Simulation summary

Crystal & Space group & System & Theory & Result \\
\hline
inverse Heusler Mn2RuSn & - & -0.5% biaxial strain in the (111) plane & BEEF-vdW & mean density of states in a window of roughly ±0.2 eV centred on EF 1.020 states/eV per atom; avg. Fermi velocity vF 2.049 10⁵ m/s; spin polarisation in the vicinity of the Fermi level -51.77 %; largest on-site spin moment 3.463 μB \\
Ga3Pt2 intermetallic & P-3m1, no. 164 & - & HSE06 & mean density of states in a window of roughly ±0.2 eV centred on EF 0.196 states/eV per atom \\